First-principles data

According to PET-OMat-S (machine-learned potential), intermetallic La₂FeNiGa₄ in Amm2 ((001)-plane biaxial strain: +2.4%) has an elastic strain energy of 8.712 meV per atom and an average in-plane normal stress (+ tensile, − compressive) of 2.802 GPa.

According to MACE-MPA-0 (machine-learned potential), Ga₂AlN₂As in P3m1 (+1.2% uniaxial deformation along [11-20]) has an elastic strain energy of 0.705 meV per atom and a uniaxial stress (tension positive) of 1.310 GPa.

At the PET-OMat-S (machine-learned potential) level, Gd₃CSb in Pm-3m (+2.25% shear, axes [110] and [001]) shows an elastic strain energy of 1.497 meV per atom and a shear stress of 0.890 GPa.

According to PET-MAD-S 1.6 (machine-learned potential), zirconium titanate in Cmmm (ε_biax = +1.6% in the (100) plane, all other strains zero) has an elastic strain energy of 10.16 meV per atom and an average in-plane normal stress (+ tensile, − compressive) of 8.486 GPa.

According to GGA-PBEsol, α-quartz silica in P3₂21 (ε_biax = +2% in the (0001) plane, all other strains zero) has an elastic strain energy of 1.615 meV per atom and an average in-plane normal stress (+ tensile, − compressive) of 1.355 GPa.

According to PET-OMat-S+D3(BJ) (machine-learned potential), Zn3In2S6 in P3m1 (+0.75% uniaxial strain along [1-100]) has an elastic strain energy of 0.283 meV per atom and a uniaxial stress (tension positive) of 0.567 GPa.

At the GGA-PBEsol level, cadmium zinc selenide (CdZnSe₂) in R3m ((0001)-plane biaxial strain: +4.5%) shows an elastic strain energy of 28.15 meV per atom and an average in-plane normal stress (+ tensile, − compressive) of 3.920 GPa.

According to GGA-PBEsol, GeSi₂O₆ in C222 ((001)-plane biaxial strain: +1.5%) has an elastic strain energy of 2.182 meV per atom and an average in-plane normal stress (+ tensile, − compressive) of 1.745 GPa.

At the SevenNet-0+D3(BJ) (machine-learned potential) level, indium gallium aluminum phosphide (In₄GaAl₂P₇) in R3m (-1.5% uniaxial deformation along [11-20]) shows an elastic strain energy of 1.241 meV per atom and a uniaxial stress (tension positive) of -1.135 GPa.

According to GFN1-xTB (tight binding), a sheet of W2MoS6 (-0.5% biaxial strain in its plane) has an elastic strain energy of 0.604 meV per atom and an average in-plane stress σ_2D (+ tensile, − compressive) of -0.656 N/m.

According to GGA-PBEsol, intermetallic Ti₃Fe₅ in Im-3m ((001)-plane biaxial strain: -3%) (remark: doubtful) has an elastic strain energy of 27.87 meV per atom.

According to r²SCAN, an ultrathin sheet of boron nitride (isotropic in-plane strain of -1%) has an elastic strain energy of 6.655 meV per atom and an average in-plane stress σ_2D (+ tensile, − compressive) of -3.878 N/m.